Calculated properties

Within r²SCAN, Pd₂Ge in No. 129 is found to have a compression modulus of 161 GPa. LaMnNP in P4/nmm was studied in LDA (remark: doubtful), where its compression modulus equals 186 GPa.